Calculated properties

[PBEsol] KLuO2 (potassium lutetium oxide) (R3m) (remark: doubtful): directional harmonic mean hole mass ⟨1/mh*⟩⁻¹ = 1.109 m₀